Within r2SCAN, Sr2AuGa (space group Amm2) is found to have a heat of formation of -0.61 eV/atom.
Within HSE06, TiGa7 (space group Fm-3m) is found to have a DOS near EF (about ±0.2 eV) of 0.483 states/eV per atom.
Within PBEsol, AgBi2Sb (space group Pmmm) is found to have a volume per atom of 28.1 Å³/atom.
Within PET-MAD-S 1.6 (machine-learned potential), In2AlN2As (space group Cm) (remark: without LO-TO splitting) is found to have a highest Γ-point phonon frequency of 687 1/cm.
Within HSE06, Cu2GeSTe2 (space group Imm2) is found to have a volume per atom of 24.0 Å³/atom.
Within rev-vdW-DF2, W3TaS6Te2 (space group Imm2) (remark: doubtful: it includes the strain energy of another functional's geometry) is found to have a heat of formation of -0.83 eV/atom.
Within PBEsol, ScMo2AlIn3 (space group Cm) is found to have a volume per atom of 18.8 Å³/atom.
MnAl (space group Pm-3m) (+2.4% biaxial strain parallel to (001)) was studied in r2SCAN (remark: doubtful), where its ΔE vs. the undeformed cell equals 4.866 meV per atom and its mean in-plane stress (negative in compression) equals 2.165 GPa.